Relaxed structures from a DFT study of the reaction HfCl4 → HfCl3* + Cl* (dissociative adsorption) on bare Ta(110)

They can include metastable forms and reference structures, such as a clean host or a free molecule. Learned potentials proposed many of the starting structures, and made any amorphous part.

A slab (Cl4HfTa64), relaxed in r2SCAN+rVV10 with the first 32 atoms held:
69
Lattice="11.4097 0 0 -3.8032 10.7572 0 0 0 27.5" pbc="T T F"
Ta 0.951 1.345 6
Ta 3.803 1.345 6
Ta 6.656 1.345 6
Ta 9.508 1.345 6
Ta 0 4.034 6
Ta 2.852 4.034 6
Ta 5.705 4.034 6
Ta 8.557 4.034 6
Ta -0.951 6.723 6
Ta 1.902 6.723 6
Ta 4.754 6.723 6
Ta 7.606 6.723 6
Ta -1.902 9.412 6
Ta 0.951 9.412 6
Ta 3.803 9.412 6
Ta 6.656 9.412 6
Ta 0 0 8.329
Ta 2.852 0 8.329
Ta 5.705 0 8.329
Ta 8.557 0 8.329
Ta -0.951 2.689 8.329
Ta 1.902 2.689 8.329
Ta 4.754 2.689 8.329
Ta 7.606 2.689 8.329
Ta -1.902 5.379 8.329
Ta 0.951 5.379 8.329
Ta 3.803 5.379 8.329
Ta 6.656 5.379 8.329
Ta -2.852 8.068 8.329
Ta 0 8.068 8.329
Ta 2.852 8.068 8.329
Ta 5.705 8.068 8.329
Ta -0.999 6.655 10.57
Ta 1.913 6.715 10.631
Ta -1.913 9.42 10.631
Ta 0.999 9.481 10.57
Ta 0.951 1.347 10.658
Ta 3.785 1.346 10.68
Ta 6.651 1.339 10.664
Ta 9.515 1.339 10.653
Ta 0.019 4.032 10.68
Ta 2.852 4.032 10.659
Ta 5.698 4.039 10.653
Ta 8.561 4.04 10.663
Ta 4.756 6.724 10.659
Ta 7.599 6.741 10.68
Ta 3.811 9.395 10.68
Ta 6.654 9.411 10.659
Ta 0 8.067 12.553
Ta 8.52 0.012 12.863
Ta 11.402 0.005 12.888
Ta 1.901 2.69 12.875
Ta 4.778 2.661 12.862
Ta 7.607 2.689 12.917
Ta 10.435 2.717 12.862
Ta -1.892 5.392 12.939
Ta 3.812 5.372 12.889
Ta 6.693 5.367 12.863
Ta 5.705 8.068 12.875
Ta 1.892 10.744 12.94
Ta 0.994 5.438 13.094
Ta 2.81 8.006 13.099
Ta -2.81 8.128 13.1
Ta -0.993 10.698 13.092
Hf 0.002 8.069 15.167
Cl 0.327 5.596 15.556
Cl -2.444 7.599 15.571
Cl 2.447 8.54 15.569
Cl -0.325 10.542 15.554

A slab (Cl4HfTa64), relaxed in r2SCAN+rVV10 with the first 32 atoms held:
69
Lattice="11.4097 0 0 -3.8032 10.7572 0 0 0 27.5" pbc="T T F"
Ta 0.951 1.345 6
Ta 3.803 1.345 6
Ta 6.656 1.345 6
Ta 9.508 1.345 6
Ta 0 4.034 6
Ta 2.852 4.034 6
Ta 5.705 4.034 6
Ta 8.557 4.034 6
Ta -0.951 6.723 6
Ta 1.902 6.723 6
Ta 4.754 6.723 6
Ta 7.606 6.723 6
Ta -1.902 9.412 6
Ta 0.951 9.412 6
Ta 3.803 9.412 6
Ta 6.656 9.412 6
Ta 0 0 8.329
Ta 2.852 0 8.329
Ta 5.705 0 8.329
Ta 8.557 0 8.329
Ta -0.951 2.689 8.329
Ta 1.902 2.689 8.329
Ta 4.754 2.689 8.329
Ta 7.606 2.689 8.329
Ta -1.902 5.379 8.329
Ta 0.951 5.379 8.329
Ta 3.803 5.379 8.329
Ta 6.656 5.379 8.329
Ta -2.852 8.068 8.329
Ta 0 8.068 8.329
Ta 2.852 8.068 8.329
Ta 5.705 8.068 8.329
Ta 0.951 1.35 10.624
Ta 0 4.029 10.624
Ta -0.953 6.725 10.647
Ta 1.895 6.704 10.618
Ta 4.745 6.69 10.628
Ta -1.899 9.412 10.647
Ta 3.815 9.446 10.626
Ta 6.663 9.431 10.619
Ta 3.808 1.349 10.657
Ta 9.494 1.338 10.67
Ta 6.645 1.36 10.654
Ta 2.866 4.041 10.668
Ta 5.715 4.018 10.653
Ta 8.552 4.03 10.658
Ta 7.618 6.709 10.682
Ta 0.938 9.427 10.68
Ta 11.371 0.04 12.849
Ta 0.99 5.335 12.85
Ta 2.885 8.042 12.782
Ta 5.665 8.095 12.79
Ta 2.8 0.017 12.869
Ta 5.665 0.067 12.931
Ta 1.899 2.709 12.879
Ta 4.754 2.711 12.897
Ta 7.608 2.664 12.896
Ta 10.463 2.669 12.88
Ta 6.69 5.306 12.929
Ta -1.85 5.361 12.87
Ta -2.792 8.077 12.949
Ta -0.061 8.062 12.948
Ta 3.776 5.423 13.154
Ta 4.781 10.713 13.152
Cl 6.975 7.157 14.843
Cl 1.598 8.96 14.868
Hf 4.245 8.086 15.172
Cl 3.941 5.7 15.724
Cl 4.605 10.464 15.722

A slab (Cl4HfTa64), relaxed in r2SCAN+rVV10 with the first 32 atoms held:
69
Lattice="11.4097 0 0 -3.8032 10.7572 0 0 0 27.5" pbc="T T F"
Ta 0.951 1.345 6
Ta 3.803 1.345 6
Ta 6.656 1.345 6
Ta 9.508 1.345 6
Ta 0 4.034 6
Ta 2.852 4.034 6
Ta 5.705 4.034 6
Ta 8.557 4.034 6
Ta -0.951 6.723 6
Ta 1.902 6.723 6
Ta 4.754 6.723 6
Ta 7.606 6.723 6
Ta -1.902 9.412 6
Ta 0.951 9.412 6
Ta 3.803 9.412 6
Ta 6.656 9.412 6
Ta 0 0 8.329
Ta 2.852 0 8.329
Ta 5.705 0 8.329
Ta 8.557 0 8.329
Ta -0.951 2.689 8.329
Ta 1.902 2.689 8.329
Ta 4.754 2.689 8.329
Ta 7.606 2.689 8.329
Ta -1.902 5.379 8.329
Ta 0.951 5.379 8.329
Ta 3.803 5.379 8.329
Ta 6.656 5.379 8.329
Ta -2.852 8.068 8.329
Ta 0 8.068 8.329
Ta 2.852 8.068 8.329
Ta 5.705 8.068 8.329
Ta 3.809 1.326 10.646
Ta 9.511 1.342 10.626
Ta -0.006 4.016 10.618
Ta 2.846 4.004 10.636
Ta 8.552 4.034 10.646
Ta 4.757 6.736 10.626
Ta 7.606 6.729 10.641
Ta 1.914 6.755 10.629
Ta 6.654 9.42 10.625
Ta 6.65 1.342 10.658
Ta 0.966 1.355 10.666
Ta 5.712 4.021 10.681
Ta -0.966 6.741 10.676
Ta -1.899 9.42 10.657
Ta 0.94 9.426 10.652
Ta 3.789 9.404 10.673
Ta 0.97 5.357 12.78
Ta 3.759 5.4 12.826
Ta 5.662 8.105 12.847
Ta 0.001 0.027 12.877
Ta 2.851 0.025 12.899
Ta -0.913 2.649 12.854
Ta 4.77 2.605 12.921
Ta 7.662 2.673 12.87
Ta 6.718 5.406 12.94
Ta 9.441 5.371 12.939
Ta -0.042 8.139 12.926
Ta 8.495 8.091 12.869
Ta 1.904 10.726 12.89
Ta 4.761 10.746 12.879
Ta 1.883 2.742 13.164
Ta 2.874 8.017 13.152
Cl 5.187 4.397 14.782
Cl -0.349 6.296 14.866
Hf 2.229 5.447 15.183
Cl 2.063 3.053 15.744
Cl 2.65 7.818 15.726

A slab (Cl4HfTa64), relaxed in r2SCAN+rVV10 with the first 32 atoms held:
69
Lattice="11.4097 0 0 -3.8032 10.7572 0 0 0 27.5" pbc="T T F"
Ta 0.951 1.345 6
Ta 3.803 1.345 6
Ta 6.656 1.345 6
Ta 9.508 1.345 6
Ta 0 4.034 6
Ta 2.852 4.034 6
Ta 5.705 4.034 6
Ta 8.557 4.034 6
Ta -0.951 6.723 6
Ta 1.902 6.723 6
Ta 4.754 6.723 6
Ta 7.606 6.723 6
Ta -1.902 9.412 6
Ta 0.951 9.412 6
Ta 3.803 9.412 6
Ta 6.656 9.412 6
Ta 0 0 8.329
Ta 2.852 0 8.329
Ta 5.705 0 8.329
Ta 8.557 0 8.329
Ta -0.951 2.689 8.329
Ta 1.902 2.689 8.329
Ta 4.754 2.689 8.329
Ta 7.606 2.689 8.329
Ta -1.902 5.379 8.329
Ta 0.951 5.379 8.329
Ta 3.803 5.379 8.329
Ta 6.656 5.379 8.329
Ta -2.852 8.068 8.329
Ta 0 8.068 8.329
Ta 2.852 8.068 8.329
Ta 5.705 8.068 8.329
Ta 0.942 1.338 10.637
Ta 6.667 1.337 10.641
Ta 9.509 1.339 10.629
Ta -0.007 4.038 10.637
Ta 5.71 4.037 10.634
Ta 8.557 4.034 10.623
Ta -0.951 6.721 10.645
Ta 4.772 6.725 10.634
Ta 7.602 6.719 10.622
Ta 0.956 9.412 10.636
Ta 3.812 9.404 10.63
Ta 6.657 9.401 10.647
Ta 3.784 1.362 10.686
Ta 2.862 4.036 10.694
Ta 1.91 6.716 10.658
Ta -1.915 9.428 10.673
Ta 5.781 0.005 12.876
Ta 11.34 0.054 12.88
Ta 1.795 2.679 12.934
Ta 4.804 2.717 12.911
Ta 7.645 2.669 12.87
Ta 10.418 2.713 12.864
Ta -1.889 5.37 12.879
Ta 0.918 5.397 12.928
Ta 3.932 5.359 12.937
Ta 6.694 5.357 12.881
Ta 0.005 7.987 12.87
Ta 5.775 8.013 12.896
Ta 8.494 8.078 12.9
Ta 4.745 10.728 12.882
Ta 2.77 0.066 12.994
Ta 2.882 8.071 12.968
Cl 2.482 4.341 14.772
Cl 4.348 0.963 14.92
Cl -1.393 9.032 14.899
Hf 1.227 9.18 15.105
Cl 3.068 7.821 15.749

A slab (Cl4HfTa64), relaxed in r2SCAN+rVV10 with the first 32 atoms held:
69
Lattice="11.4097 0 0 -3.8032 10.7572 0 0 0 27.5" pbc="T T F"
Ta 0.951 1.345 6
Ta 3.803 1.345 6
Ta 6.656 1.345 6
Ta 9.508 1.345 6
Ta 0 4.034 6
Ta 2.852 4.034 6
Ta 5.705 4.034 6
Ta 8.557 4.034 6
Ta -0.951 6.723 6
Ta 1.902 6.723 6
Ta 4.754 6.723 6
Ta 7.606 6.723 6
Ta -1.902 9.412 6
Ta 0.951 9.412 6
Ta 3.803 9.412 6
Ta 6.656 9.412 6
Ta 0 0 8.329
Ta 2.852 0 8.329
Ta 5.705 0 8.329
Ta 8.557 0 8.329
Ta -0.951 2.689 8.329
Ta 1.902 2.689 8.329
Ta 4.754 2.689 8.329
Ta 7.606 2.689 8.329
Ta -1.902 5.379 8.329
Ta 0.951 5.379 8.329
Ta 3.803 5.379 8.329
Ta 6.656 5.379 8.329
Ta -2.852 8.068 8.329
Ta 0 8.068 8.329
Ta 2.852 8.068 8.329
Ta 5.705 8.068 8.329
Ta 0.939 1.34 10.638
Ta 9.505 1.344 10.637
Ta -0.003 4.031 10.648
Ta 5.705 4.043 10.642
Ta -0.986 6.688 10.577
Ta 4.769 6.742 10.633
Ta 7.595 6.743 10.648
Ta -1.917 9.427 10.634
Ta 0.988 9.445 10.615
Ta 3.792 1.339 10.7
Ta 6.657 1.336 10.654
Ta 2.852 4.029 10.698
Ta 8.554 4.037 10.652
Ta 1.914 6.717 10.669
Ta 3.803 9.405 10.654
Ta 6.646 9.419 10.651
Ta -0.05 8.003 12.668
Ta -0.01 0.03 12.897
Ta 1.804 2.644 12.94
Ta 4.794 2.719 12.85
Ta 7.608 2.672 12.894
Ta 10.416 2.731 12.868
Ta -1.895 5.43 12.916
Ta 0.909 5.383 12.932
Ta 3.885 5.439 12.917
Ta 6.691 5.362 12.884
Ta 5.736 8.042 12.885
Ta -2.865 8.137 12.928
Ta 4.718 10.739 12.851
Ta -1.012 10.72 13.011
Ta 1.903 10.729 12.951
Ta 2.854 8.074 13.093
Cl 2.583 4.264 14.745
Cl 4.262 0.176 15.232
Hf 0.297 8.442 15.289
Cl 2.677 8.115 15.68
Cl -1.091 7.343 16.805

A slab (Cl4HfTa64), relaxed in r2SCAN+rVV10 with the first 32 atoms held:
69
Lattice="11.4097 0 0 -3.8032 10.7572 0 0 0 27.5" pbc="T T F"
Ta 0.951 1.345 6
Ta 3.803 1.345 6
Ta 6.656 1.345 6
Ta 9.508 1.345 6
Ta 0 4.034 6
Ta 2.852 4.034 6
Ta 5.705 4.034 6
Ta 8.557 4.034 6
Ta -0.951 6.723 6
Ta 1.902 6.723 6
Ta 4.754 6.723 6
Ta 7.606 6.723 6
Ta -1.902 9.412 6
Ta 0.951 9.412 6
Ta 3.803 9.412 6
Ta 6.656 9.412 6
Ta 0 0 8.329
Ta 2.852 0 8.329
Ta 5.705 0 8.329
Ta 8.557 0 8.329
Ta -0.951 2.689 8.329
Ta 1.902 2.689 8.329
Ta 4.754 2.689 8.329
Ta 7.606 2.689 8.329
Ta -1.902 5.379 8.329
Ta 0.951 5.379 8.329
Ta 3.803 5.379 8.329
Ta 6.656 5.379 8.329
Ta -2.852 8.068 8.329
Ta 0 8.068 8.329
Ta 2.852 8.068 8.329
Ta 5.705 8.068 8.329
Ta 3.827 1.34 10.647
Ta 9.509 1.342 10.637
Ta -0.002 4.029 10.648
Ta 2.831 3.989 10.578
Ta 5.724 4.025 10.634
Ta 8.557 4.022 10.639
Ta 4.771 6.769 10.615
Ta -1.893 9.415 10.641
Ta 0.964 9.432 10.632
Ta 0.955 1.343 10.652
Ta 6.666 1.338 10.651
Ta -0.955 6.72 10.698
Ta 1.892 6.732 10.669
Ta 7.605 6.711 10.7
Ta 3.797 9.41 10.654
Ta 6.648 9.411 10.654
Ta 3.759 5.31 12.672
Ta -2.836 8.115 12.848
Ta 4.751 10.719 12.85
Ta 2.826 0.025 12.882
Ta 5.671 0.021 12.884
Ta -0.896 2.663 12.868
Ta 1.95 2.71 12.916
Ta 4.823 2.701 12.926
Ta 7.638 2.692 12.896
Ta 0.97 5.339 12.933
Ta 9.498 5.272 12.942
Ta 0.03 8.163 12.917
Ta 7.592 10.754 12.893
Ta 6.642 5.309 13.012
Ta 5.679 8.06 12.951
Ta 2.859 8.072 13.092
Cl -0.638 6.543 14.746
Cl 6.349 6.77 15.232
Hf 4.055 5.785 15.294
Cl 2.972 7.932 15.676
Cl 3.436 4.134 16.817

A slab (Cl4HfTa64), relaxed in r2SCAN+rVV10 with the first 32 atoms held:
69
Lattice="11.4097 0 0 -3.8032 10.7572 0 0 0 27.5" pbc="T T F"
Ta 0.951 1.345 6
Ta 3.803 1.345 6
Ta 6.656 1.345 6
Ta 9.508 1.345 6
Ta 0 4.034 6
Ta 2.852 4.034 6
Ta 5.705 4.034 6
Ta 8.557 4.034 6
Ta -0.951 6.723 6
Ta 1.902 6.723 6
Ta 4.754 6.723 6
Ta 7.606 6.723 6
Ta -1.902 9.412 6
Ta 0.951 9.412 6
Ta 3.803 9.412 6
Ta 6.656 9.412 6
Ta 0 0 8.329
Ta 2.852 0 8.329
Ta 5.705 0 8.329
Ta 8.557 0 8.329
Ta -0.951 2.689 8.329
Ta 1.902 2.689 8.329
Ta 4.754 2.689 8.329
Ta 7.606 2.689 8.329
Ta -1.902 5.379 8.329
Ta 0.951 5.379 8.329
Ta 3.803 5.379 8.329
Ta 6.656 5.379 8.329
Ta -2.852 8.068 8.329
Ta 0 8.068 8.329
Ta 2.852 8.068 8.329
Ta 5.705 8.068 8.329
Ta 0.947 1.348 10.619
Ta 3.798 1.333 10.639
Ta 9.508 1.346 10.624
Ta 6.656 1.354 10.621
Ta -0.002 4.034 10.623
Ta 2.846 4.037 10.648
Ta -0.96 6.72 10.621
Ta -1.893 9.421 10.639
Ta 6.65 9.417 10.649
Ta 5.723 4.024 10.675
Ta 8.562 4.031 10.659
Ta 1.891 6.73 10.658
Ta 4.759 6.72 10.657
Ta 7.621 6.709 10.675
Ta 0.948 9.415 10.677
Ta 3.793 9.42 10.658
Ta -0.01 0.048 12.875
Ta 2.819 0.023 12.886
Ta 8.563 0 12.899
Ta 5.728 0.099 12.922
Ta 4.752 2.642 12.901
Ta 7.665 2.624 12.881
Ta -0.924 2.671 12.878
Ta 1.853 2.684 12.877
Ta -1.82 5.345 12.882
Ta 0.953 5.373 12.899
Ta 3.718 5.375 12.886
Ta -0.085 8.013 12.922
Ta -2.809 8.085 12.901
Ta 5.678 8.15 12.887
Ta 6.742 5.319 12.982
Ta 2.888 8.043 12.973
Cl 1.178 9.253 14.72
Cl 5.172 4.382 14.908
Cl 7.098 7.111 14.91
Hf 4.545 6.87 15.219
Cl 3.368 7.7 17.051

A slab (Cl4HfTa64), relaxed in r2SCAN+rVV10 with the first 32 atoms held:
69
Lattice="11.4097 0 0 -3.8032 10.7572 0 0 0 22.5" pbc="T T F"
Ta 0.951 1.345 6
Ta 3.803 1.345 6
Ta 6.656 1.345 6
Ta 9.508 1.345 6
Ta 0 4.034 6
Ta 2.852 4.034 6
Ta 5.705 4.034 6
Ta 8.557 4.034 6
Ta -0.951 6.723 6
Ta 1.902 6.723 6
Ta 4.754 6.723 6
Ta 7.606 6.723 6
Ta -1.902 9.412 6
Ta 0.951 9.412 6
Ta 3.803 9.412 6
Ta 6.656 9.412 6
Ta 0 0 8.329
Ta 2.852 0 8.329
Ta 5.705 0 8.329
Ta 8.557 0 8.329
Ta -0.951 2.689 8.329
Ta 1.902 2.689 8.329
Ta 4.754 2.689 8.329
Ta 7.606 2.689 8.329
Ta -1.902 5.379 8.329
Ta 0.951 5.379 8.329
Ta 3.803 5.379 8.329
Ta 6.656 5.379 8.329
Ta -2.852 8.068 8.329
Ta 0 8.068 8.329
Ta 2.852 8.068 8.329
Ta 5.705 8.068 8.329
Ta -0.999 6.655 10.57
Ta 1.913 6.715 10.631
Ta -1.913 9.42 10.631
Ta 0.999 9.481 10.57
Ta 0.951 1.347 10.658
Ta 3.785 1.346 10.68
Ta 6.651 1.338 10.664
Ta 9.515 1.339 10.653
Ta 0.019 4.032 10.68
Ta 2.852 4.032 10.659
Ta 5.698 4.039 10.653
Ta 8.561 4.04 10.663
Ta 4.756 6.724 10.659
Ta 7.599 6.741 10.68
Ta 3.811 9.395 10.68
Ta 6.654 9.411 10.659
Ta 0 8.067 12.553
Ta 8.52 0.012 12.863
Ta 11.402 0.005 12.888
Ta 1.901 2.69 12.875
Ta 4.778 2.661 12.862
Ta 7.606 2.689 12.917
Ta 10.435 2.717 12.862
Ta -1.892 5.392 12.939
Ta 3.812 5.372 12.889
Ta 6.693 5.367 12.863
Ta 5.705 8.068 12.875
Ta 1.892 10.744 12.94
Ta 0.994 5.438 13.094
Ta 2.81 8.006 13.099
Ta -2.81 8.128 13.1
Ta -0.993 10.698 13.092
Hf 0.002 8.069 15.167
Cl 0.326 5.596 15.556
Cl -2.444 7.6 15.571
Cl 2.447 8.539 15.569
Cl -0.324 10.542 15.554

A slab (Cl4HfTa64), relaxed in r2SCAN+rVV10 with the first 32 atoms held:
69
Lattice="11.4097 0 0 -3.8032 10.7572 0 0 0 22.5" pbc="T T F"
Ta 0.951 1.345 6
Ta 3.803 1.345 6
Ta 6.656 1.345 6
Ta 9.508 1.345 6
Ta 0 4.034 6
Ta 2.852 4.034 6
Ta 5.705 4.034 6
Ta 8.557 4.034 6
Ta -0.951 6.723 6
Ta 1.902 6.723 6
Ta 4.754 6.723 6
Ta 7.606 6.723 6
Ta -1.902 9.412 6
Ta 0.951 9.412 6
Ta 3.803 9.412 6
Ta 6.656 9.412 6
Ta 0 0 8.329
Ta 2.852 0 8.329
Ta 5.705 0 8.329
Ta 8.557 0 8.329
Ta -0.951 2.689 8.329
Ta 1.902 2.689 8.329
Ta 4.754 2.689 8.329
Ta 7.606 2.689 8.329
Ta -1.902 5.379 8.329
Ta 0.951 5.379 8.329
Ta 3.803 5.379 8.329
Ta 6.656 5.379 8.329
Ta -2.852 8.068 8.329
Ta 0 8.068 8.329
Ta 2.852 8.068 8.329
Ta 5.705 8.068 8.329
Ta 0.951 1.35 10.624
Ta 0 4.029 10.624
Ta -0.953 6.725 10.647
Ta 1.895 6.704 10.618
Ta 4.745 6.69 10.628
Ta -1.899 9.412 10.647
Ta 3.815 9.446 10.626
Ta 6.663 9.431 10.619
Ta 3.808 1.349 10.657
Ta 9.494 1.338 10.67
Ta 6.645 1.36 10.654
Ta 2.866 4.041 10.668
Ta 5.715 4.018 10.653
Ta 8.552 4.03 10.658
Ta 7.618 6.709 10.682
Ta 0.938 9.427 10.68
Ta 11.371 0.04 12.849
Ta 0.99 5.335 12.85
Ta 2.885 8.042 12.782
Ta 5.665 8.095 12.79
Ta 2.8 0.018 12.869
Ta 5.665 0.067 12.931
Ta 1.899 2.709 12.879
Ta 4.754 2.711 12.897
Ta 7.608 2.665 12.896
Ta 10.463 2.669 12.88
Ta 6.69 5.306 12.929
Ta -1.85 5.361 12.87
Ta -2.792 8.077 12.949
Ta -0.061 8.062 12.948
Ta 3.776 5.423 13.154
Ta 4.781 10.713 13.152
Cl 6.975 7.157 14.843
Cl 1.598 8.96 14.868
Hf 4.245 8.086 15.172
Cl 3.941 5.7 15.724
Cl 4.605 10.464 15.722

A slab (Cl4HfTa64), relaxed in r2SCAN+rVV10 with the first 32 atoms held:
69
Lattice="11.4097 0 0 -3.8032 10.7572 0 0 0 22.5" pbc="T T F"
Ta 0.951 1.345 6
Ta 3.803 1.345 6
Ta 6.656 1.345 6
Ta 9.508 1.345 6
Ta 0 4.034 6
Ta 2.852 4.034 6
Ta 5.705 4.034 6
Ta 8.557 4.034 6
Ta -0.951 6.723 6
Ta 1.902 6.723 6
Ta 4.754 6.723 6
Ta 7.606 6.723 6
Ta -1.902 9.412 6
Ta 0.951 9.412 6
Ta 3.803 9.412 6
Ta 6.656 9.412 6
Ta 0 0 8.329
Ta 2.852 0 8.329
Ta 5.705 0 8.329
Ta 8.557 0 8.329
Ta -0.951 2.689 8.329
Ta 1.902 2.689 8.329
Ta 4.754 2.689 8.329
Ta 7.606 2.689 8.329
Ta -1.902 5.379 8.329
Ta 0.951 5.379 8.329
Ta 3.803 5.379 8.329
Ta 6.656 5.379 8.329
Ta -2.852 8.068 8.329
Ta 0 8.068 8.329
Ta 2.852 8.068 8.329
Ta 5.705 8.068 8.329
Ta 3.809 1.326 10.646
Ta 9.511 1.342 10.626
Ta -0.006 4.016 10.618
Ta 2.846 4.004 10.636
Ta 8.552 4.034 10.646
Ta 4.757 6.736 10.626
Ta 7.606 6.729 10.641
Ta 1.914 6.755 10.629
Ta 6.654 9.42 10.625
Ta 6.65 1.342 10.658
Ta 0.966 1.355 10.666
Ta 5.712 4.021 10.681
Ta -0.966 6.741 10.676
Ta -1.899 9.42 10.657
Ta 0.94 9.426 10.652
Ta 3.789 9.404 10.673
Ta 0.97 5.357 12.78
Ta 3.759 5.4 12.826
Ta 5.662 8.105 12.847
Ta 0.001 0.027 12.877
Ta 2.851 0.025 12.899
Ta -0.913 2.649 12.854
Ta 4.77 2.605 12.921
Ta 7.662 2.673 12.87
Ta 6.718 5.406 12.94
Ta 9.441 5.371 12.939
Ta -0.042 8.139 12.926
Ta 8.495 8.091 12.869
Ta 1.904 10.726 12.89
Ta 4.761 10.746 12.879
Ta 1.883 2.742 13.164
Ta 2.874 8.017 13.152
Cl 5.186 4.397 14.782
Cl -0.35 6.296 14.866
Hf 2.229 5.447 15.183
Cl 2.063 3.053 15.744
Cl 2.65 7.818 15.726

A slab (Cl4HfTa64), relaxed in r2SCAN+rVV10 with the first 32 atoms held:
69
Lattice="11.4097 0 0 -3.8032 10.7572 0 0 0 22.5" pbc="T T F"
Ta 0.951 1.345 6
Ta 3.803 1.345 6
Ta 6.656 1.345 6
Ta 9.508 1.345 6
Ta 0 4.034 6
Ta 2.852 4.034 6
Ta 5.705 4.034 6
Ta 8.557 4.034 6
Ta -0.951 6.723 6
Ta 1.902 6.723 6
Ta 4.754 6.723 6
Ta 7.606 6.723 6
Ta -1.902 9.412 6
Ta 0.951 9.412 6
Ta 3.803 9.412 6
Ta 6.656 9.412 6
Ta 0 0 8.329
Ta 2.852 0 8.329
Ta 5.705 0 8.329
Ta 8.557 0 8.329
Ta -0.951 2.689 8.329
Ta 1.902 2.689 8.329
Ta 4.754 2.689 8.329
Ta 7.606 2.689 8.329
Ta -1.902 5.379 8.329
Ta 0.951 5.379 8.329
Ta 3.803 5.379 8.329
Ta 6.656 5.379 8.329
Ta -2.852 8.068 8.329
Ta 0 8.068 8.329
Ta 2.852 8.068 8.329
Ta 5.705 8.068 8.329
Ta 0.942 1.338 10.637
Ta 6.667 1.337 10.641
Ta 9.509 1.339 10.629
Ta -0.007 4.038 10.637
Ta 5.711 4.037 10.634
Ta 8.557 4.034 10.623
Ta -0.951 6.721 10.645
Ta 4.772 6.725 10.634
Ta 7.602 6.718 10.622
Ta 0.956 9.411 10.636
Ta 3.812 9.404 10.63
Ta 6.657 9.401 10.647
Ta 3.784 1.362 10.686
Ta 2.862 4.036 10.694
Ta 1.91 6.716 10.658
Ta -1.915 9.428 10.673
Ta 5.781 0.005 12.876
Ta 11.34 0.054 12.88
Ta 1.795 2.679 12.934
Ta 4.804 2.717 12.911
Ta 7.645 2.669 12.87
Ta 10.418 2.713 12.864
Ta -1.889 5.37 12.879
Ta 0.918 5.397 12.928
Ta 3.933 5.359 12.937
Ta 6.694 5.357 12.881
Ta 0.005 7.987 12.87
Ta 5.775 8.013 12.896
Ta 8.494 8.077 12.9
Ta 4.745 10.728 12.882
Ta 2.77 0.066 12.994
Ta 2.883 8.071 12.968
Cl 2.482 4.341 14.772
Cl 4.348 0.963 14.92
Cl -1.393 9.032 14.899
Hf 1.227 9.18 15.105
Cl 3.068 7.821 15.749

A slab (Cl4HfTa64), relaxed in r2SCAN+rVV10 with the first 32 atoms held:
69
Lattice="11.4097 0 0 -3.8032 10.7572 0 0 0 22.5" pbc="T T F"
Ta 0.951 1.345 6
Ta 3.803 1.345 6
Ta 6.656 1.345 6
Ta 9.508 1.345 6
Ta 0 4.034 6
Ta 2.852 4.034 6
Ta 5.705 4.034 6
Ta 8.557 4.034 6
Ta -0.951 6.723 6
Ta 1.902 6.723 6
Ta 4.754 6.723 6
Ta 7.606 6.723 6
Ta -1.902 9.412 6
Ta 0.951 9.412 6
Ta 3.803 9.412 6
Ta 6.656 9.412 6
Ta 0 0 8.329
Ta 2.852 0 8.329
Ta 5.705 0 8.329
Ta 8.557 0 8.329
Ta -0.951 2.689 8.329
Ta 1.902 2.689 8.329
Ta 4.754 2.689 8.329
Ta 7.606 2.689 8.329
Ta -1.902 5.379 8.329
Ta 0.951 5.379 8.329
Ta 3.803 5.379 8.329
Ta 6.656 5.379 8.329
Ta -2.852 8.068 8.329
Ta 0 8.068 8.329
Ta 2.852 8.068 8.329
Ta 5.705 8.068 8.329
Ta 0.939 1.34 10.639
Ta 9.505 1.344 10.637
Ta -0.003 4.031 10.648
Ta 5.705 4.043 10.642
Ta -0.986 6.688 10.576
Ta 4.768 6.742 10.632
Ta 7.594 6.743 10.648
Ta -1.917 9.427 10.634
Ta 0.989 9.445 10.614
Ta 3.792 1.34 10.699
Ta 6.657 1.336 10.655
Ta 2.852 4.029 10.698
Ta 8.554 4.037 10.652
Ta 1.913 6.717 10.669
Ta 3.803 9.405 10.654
Ta 6.646 9.419 10.651
Ta -0.051 8.003 12.668
Ta 4.794 2.719 12.849
Ta -0.009 0.03 12.897
Ta 1.805 2.645 12.941
Ta 7.609 2.673 12.894
Ta 10.416 2.731 12.867
Ta -1.896 5.431 12.916
Ta 0.908 5.383 12.932
Ta 3.885 5.438 12.917
Ta 6.69 5.362 12.884
Ta 5.737 8.042 12.885
Ta -2.865 8.137 12.928
Ta 4.718 10.739 12.852
Ta -1.013 10.721 13.011
Ta 1.903 10.728 12.95
Ta 2.854 8.075 13.093
Cl 2.578 4.269 14.745
Cl 4.263 0.176 15.232
Hf 0.295 8.442 15.289
Cl 2.675 8.113 15.68
Cl -1.097 7.342 16.801
